Computed values

formula; symmetry; functional; result
O2Zr5; No. 15; DFT (r2SCAN); volume 17 Å³ per atom
Al8BaSr3; No. 25; DFT (r2SCAN); net magnetic moment 0.0 μB per atom